Computed values

We ran MACE-MPA-0 (machine-learned potential) on La2TeH4 [R-3m] and found that its formation enthalpy is -0.9 eV atom⁻¹.